First-principles data

formula & space group & theory & mean atomic volume [Å^3/atom] \\
\hline
tetragonal RuCuGa & P4/nmm & DFT-r2SCAN & 13 \\